DFT results

compound & case & theory & remark & ¹⁷O quadrupolar coupling constant C_Q [MHz] \\
\hline
glassy InGaZnO$_4$ & O atom (bonded to 2 In, 1 Ga and 1 Zn; 3.19 Å from the defect) at an O vacancy (charge 0; the missing O was bonded to 2 Ga and 1 Zn; nearest metals Ga at 1.3 Å, Zn at 1.9 Å, Ga at 2.5 Å, Ga at 3.1 Å and Zn at 3.4 Å) & HSE06 on r2SCAN geometries & such values missed their lab check; a learned potential made the glass & 2.13 \\